Simulation summary

| compound | symmetry | case | theory | remark | result |
|---|---|---|---|---|---|
| Mg2ZnO3 | P-3m1 | Mg vacancy | r2SCAN with HSE06 band edges | - | unpaired electrons (charge -1) 1; unpaired electrons (charge -2) 0.00 |
| orthorhombic CuMgVO₄ | Cmcm | Mg_{Cu} | r2SCAN with HSE06 band edges | further charges may be stable | unpaired electrons (charge +1) 0.00; unpaired electrons (charge 0) 1 |
| orthorhombic Ba₃CaSi₂ | Ibam | V_{Ca} | r2SCAN with HSE06 band edges | further charges may be stable | unpaired electrons (charge +3) 1; unpaired electrons (charge -2) 0.00 |
| rhombohedral Ba₃SrZn₂W₂O₁₂ | R3m | La_{Sr} | r2SCAN with HSE06 band edges | further charges may be stable | unpaired electrons (charge +1) 0.00; unpaired electrons (charge 0) 1 |
| monoclinic Sr₂Ti₃O₈ | C2/m | Hᵢ | r2SCAN with HSE06 band edges | - | unpaired electrons (charge +1) 0.00; unpaired electrons (charge 0) 1; unpaired electrons (charge -1) 0.00 |
| orthorhombic Sr₂ZrO₄ | Pbam | Fe_{Zr} | r2SCAN with HSE06 band edges | further charges may be stable | unpaired electrons (charge +1) 3; unpaired electrons (charge 0) 4; unpaired electrons (charge -1) 5; unpaired electrons (charge -2) 4 |
| tetragonal Mg₂SnSiAs₄ | I4̄ | Sn_{Mg}, site 2a at 0 0 0 | r2SCAN+rVV10 with HSE06 band edges | - | unpaired electrons (charge +2) 0.00; unpaired electrons (charge +1) 1; unpaired electrons (charge 0) 0.00; unpaired electrons (charge -2) 0.00 |
| trigonal Ba₃P₆O₆N₈ | P3̄ | Oᵢ | r2SCAN with HSE06 band edges | - | unpaired electrons (charge +1) 1; unpaired electrons (charge -1) 1; unpaired electrons (charge -2) 0.00 |
| trigonal LiInMo₃O₈ | P3m1 | Mg_{Li} | r2SCAN with HSE06 band edges | further charges may be stable | unpaired electrons (charge +1) 0.00; unpaired electrons (charge 0) 1 |
| rhombohedral MgCN₂ | R3̄m | O_{N} | r2SCAN with HSE06 band edges | - | unpaired electrons (charge +1) 0.00; unpaired electrons (charge 0) 1; unpaired electrons (charge -1) 0.00; unpaired electrons (charge -2) 1 |
| α-GaF₃ | - | Liᵢ | r2SCAN with HSE06 band edges | further charges may be stable | unpaired electrons (charge +1) 0.00; unpaired electrons (charge 0) 1 |
| alpha-Mg₂V₂O₇ | P2₁/c | Co_{Mg}, site 4e at 0.15 0.12 0.46 | r2SCAN with HSE06 band edges | - | unpaired electrons (charge +2) 1; unpaired electrons (charge +1) 0.00; unpaired electrons (charge 0) 3; unpaired electrons (charge -1) 2 |
| tetragonal BaSr₃Ti₄O₁₂ | I4mm | V_{Ti} | r2SCAN with HSE06 band edges | further charges may be stable; By its imaginary polar vibration the perfect crystal would distort at 0 K, and these numbers are for the undistorted form | unpaired electrons (charge +2) 0.00; unpaired electrons (charge +1) 1; unpaired electrons (charge -4) 0.00 |
| orthorhombic MgZn₃O₄ | Pmn2₁ | Oᵢ | r2SCAN with HSE06 band edges | - | unpaired electrons (charge +1) 1; unpaired electrons (charge 0) 0.00; unpaired electrons (charge -2) 0.00 |
| tetragonal Cu₂BeSiTe₄ | I4̄2m | V_{Te} | r2SCAN+rVV10 with HSE06 band edges | - | unpaired electrons (charge 0) 0.00; unpaired electrons (charge -1) 1; unpaired electrons (charge -2) 0.00 |
| trigonal Na₁₄Cd₂O₉ | P3̄ | N_{O}, site 6g at 0.04 0.69 0.66 | r2SCAN with HSE06 band edges | - | unpaired electrons (charge +1) 2; unpaired electrons (charge 0) 1; unpaired electrons (charge -1) 0.00 |
| monoclinic BaAsSe₃ | P2₁/c | N_{Se}, site 4e at 0.13 0.19 0.95 | r2SCAN+rVV10 with HSE06 band edges | - | unpaired electrons (charge +1) 0.00; unpaired electrons (charge 0) 1; unpaired electrons (charge -1) 0.00 |
| huntite-type NdGa₃(BO₃)₄ | - | Co_{Ga} | r2SCAN with HSE06 band edges | - | unpaired electrons (charge +1) 1; unpaired electrons (charge 0) 0.00; unpaired electrons (charge -1) 3; unpaired electrons (charge -2) 2 |
| SrAs | P-62m | O on As's site, site 4h at 1/3 2/3 0.21 | r2SCAN+rVV10 with HSE06 band edges | further charges may be stable | unpaired electrons (charge 0) 1; unpaired electrons (charge -1) 0.00 |
| triclinic Li₈Ta₂O₉ | P1̄ | W_{Ta}, site 2i at 0.24 0.13 0.64 | r2SCAN with HSE06 band edges | - | unpaired electrons (charge +1) 0.00; unpaired electrons (charge 0) 1; unpaired electrons (charge -2) 1 |
| rhombohedral KTbS₂ | R3̄m | P_{S} | r2SCAN+rVV10 with HSE06 band edges | further charges may be stable | unpaired electrons (charge +3) 0.00; unpaired electrons (charge +2) 1; unpaired electrons (charge 0) 1; unpaired electrons (charge -1) 0.00 |
| monoclinic Ca₅SeS₄ | C2/m | V_{Ca}, site 2a at 0 0 0 | r2SCAN with HSE06 band edges | - | unpaired electrons (charge -1) 1; unpaired electrons (charge -2) 0.00 |
| Be2C | Fm-3m | Al on C's site | r2SCAN with HSE06 band edges | further charges may be stable | unpaired electrons (charge +3) 0.00; unpaired electrons (charge +2) 1; unpaired electrons (charge +1) 0.00; unpaired electrons (charge 0) 1; unpaired electrons (charge -1) 0.00 |
| monoclinic YBS₃O₁₂ | C2/c | Be_{B} | r2SCAN with HSE06 band edges | further charges may be stable | unpaired electrons (charge 0) 1; unpaired electrons (charge -1) 0.00 |
| monoclinic Sr₂TiO(PO₄)₂ | Cc | N_{O}, site 4a at 0.38 0.13 0.29 | r2SCAN with HSE06 band edges | - | unpaired electrons (charge +3) 0.00; unpaired electrons (charge +2) 1; unpaired electrons (charge +1) 0.00; unpaired electrons (charge -1) 0.00 |
| monoclinic Ta₂PdS₆ | C2/m | V_{Ta} | r2SCAN+rVV10 with HSE06 band edges | - | unpaired electrons (charge +1) 0.00; unpaired electrons (charge 0) 1; unpaired electrons (charge -1) 0.00 |
| rhombohedral NaBS₂ | R3̄c | Sᵢ | r2SCAN with HSE06 band edges | - | unpaired electrons (charge +2) 0.00; unpaired electrons (charge +1) 1; unpaired electrons (charge 0) 0.00; unpaired electrons (charge -2) 0.00 |
| Li2MgBr4 | Cmmm | Br vacancy, site 4g at 0.26 0 0 | r2SCAN with HSE06 band edges | - | unpaired electrons (charge +1) 0.00; unpaired electrons (charge 0) 1; unpaired electrons (charge -1) 0.00 |
| monoclinic V₂O₅ | C2/m | Hᵢ | r2SCAN+rVV10 with HSE06 band edges | - | unpaired electrons (charge +1) 0.00; unpaired electrons (charge 0) 1 |
| orthorhombic TlLaGeSe₄ | Pbca | vanadium-for-Ge substitution | r2SCAN+rVV10 with HSE06 band edges | - | unpaired electrons (charge +1) 0.00; unpaired electrons (charge 0) 1; unpaired electrons (charge -1) 2 |
| Ca6Bi2AsP | P21/c | C on P's site | r2SCAN+rVV10 with HSE06 band edges | further charges may be stable | unpaired electrons (charge 0) 1; unpaired electrons (charge -1) 0.00 |
| monoclinic LuNbO₄ | P2/c | Co_{Nb} | r2SCAN with HSE06 band edges | further charges may be stable | unpaired electrons (charge +1) 3; unpaired electrons (charge 0) 2; unpaired electrons (charge -1) 5; unpaired electrons (charge -2) 4; unpaired electrons (charge -3) 3 |